ZrSe3 (Cmcm), -3% biaxial strain in the (010) plane by r²SCAN+D3(BJ) => a 5.264 Å, length of lattice vector b 19.34 Å, c-axis lattice parameter 3.647 Å, D_calc 5.871 g/cc, average nearest-neighbor distance 2.541 Å, minimum first-shell coordination distance d_min of Zr 2.725 Å
inverse spinel magnesium orthotitanate (No. 74), -1.5% biaxial strain in the (010) plane by rigid-ion Morse (force field) => energy relative to the unstrained structure 4.593 meV per atom, average in-plane stress (tensile positive) -4.542 GPa
Co2Pd2Ni3 (No. 8) by DFT (LDA) => net magnetic moment μ 0.89 μB per atom
HgGaCl4 (No. 2) by rev-vdW-DF2 => calculated lowest direct band-gap energy E_dir 2.775 eV
TiAlO3 (No. 62), +3% uniaxial strain along [010], other dimensions held by DFT-PBEsol => average DOS within approximately ±0.4 eV of the Fermi level 0.428 states/eV per atom, spin polarisation in the vicinity of the Fermi level 97.77 %, largest local magnetic moment (spin contribution) 0.903 Bohr magnetons, energy relative to the unstrained structure 5.052 meV per atom, uniaxial stress (+ tensile, − compressive) 6.246 GPa
beta-silicon carbide by r²SCAN-L => E_form -0.30 eV per atom [experiment: formation enthalpy -62.7 kJ/mol (3C, 298 K)]
Hf5C4Se (R-3m) by optB86b-vdW (remark: doubtful: it includes the strain energy of another functional's geometry) => E_form -1.10 eV per atom
La8In6AlTl (No. 42) by PET-MAD-S 1.6 (machine-learned potential) => arithmetic mean of the Voigt and Reuss shear moduli 21.39 GPa, Young's modulus (Voigt–Reuss–Hill average) 56.73 GPa, ν (Hill average) 0.326, polycrystalline longitudinal elastic wave velocity vl 3.517 km s⁻¹, aggregate shear-wave velocity VS 1.786 km s⁻¹, Debye temperature from elastic constants 188.8 K
CoNiAl2 (No. 123) by MS0 => E_form -0.68 eV per atom
Zr3Ni (Pm-3n) by AM05 => average DOS within approximately ±0.2 eV of the Fermi level 1.299 states/eV per atom
Ti2RuNiSb2 (No. 122) by DFT-HSE06 => a 5.984 Å, c-axis lattice parameter 11.94 Å, D_calc 7.751 g/cc, average nearest-neighbor distance 2.559 Å
Ag5CoSn2 (No. 160) by DFT-PBEsol => V/N 17.2 Å3/atom